DFT results

| Compound | Space group | Theory | Bare plasma frequency ω_pl [eV] | rms Fermi velocity ⟨v_F²⟩^(1/2) [×10⁵ m/s] | Product of electrical resistivity ρ and carrier mean free path λ [×10⁻¹⁶ Ω m²] | ħω_p,min [eV] | Maximum plasma frequency [eV] | Product of bulk resistivity and mean free path (ρ_0λ) along the optimal axis [×10⁻¹⁶ Ω m²] |
|---|---|---|---|---|---|---|---|---|
| La6As5 | C2/m | r2SCAN+rVV10 | 2.48 | 4.04 | 34.3 | 2.31 | 2.59 | 31.9 |